First-principles data

crystal, symmetry, case, functional, remark, result
α′-Ag3In (111), Pm-3m, 9.8 Å thick film, LDA (VWN), -, DOS within ~0.2 eV of EF 0.416 states/eV per atom
PbGe (110), F-43m, 9.1 Å thick film, PBE, doubtful, DOS within ~0.2 eV of EF 0.194 states/eV per atom
In3NPAs, P3m1, -, PBEsol, -, DOS within ~0.2 eV of EF 0.123 states/eV per atom
Y2C2IBr, Cm, -, LDA, -, DOS within ~0.2 eV of EF 0.282 states/eV per atom
MnVC2 (11-20), P-6m2, 5.4 Å thick film, PBEsol, doubtful, DOS within ~0.2 eV of EF 0.887 states/eV per atom
TaMo (100), Cmmm, 11.2 Å thick film, PBEsol, -, DOS within ~0.2 eV of EF 1.167 states/eV per atom
FeNiB2, -, "(010)-cut slab, approximately 7 Å thick, indexed in the ordered unit cell, with Mn on the outermost Fe sites", PBEsol, -, DOS within ~0.2 eV of EF 0.533 states/eV per atom; spin polarisation near the Fermi level -9.09 %; largest on-site spin moment 2.685 μB
CoCuAl (110), F-43m, 7.7 Å thick film, WC, -, DOS within ~0.2 eV of EF 0.819 states/eV per atom; spin polarisation near the Fermi level -66.60 %; largest on-site spin moment 1.634 μB
PdAu (11-20), R-3m, 5.6 Å thick film, PBE, doubtful, DOS within ~0.2 eV of EF 0.958 states/eV per atom
HfTi2 (100), C2/m, 15.9 Å thick film, PBE, -, DOS within ~0.2 eV of EF 1.283 states/eV per atom
AuSn, -, "(10-10)-cut slab, ~12 Å thick, outermost Sn replaced by Pd", PBE, -, DOS within ~0.2 eV of EF 0.442 states/eV per atom
Ti4O5 (100), I4/m, 13.3 Å thick film, r2SCAN+D3(BJ)-ATM, -, DOS within ~0.2 eV of EF 0.347 states/eV per atom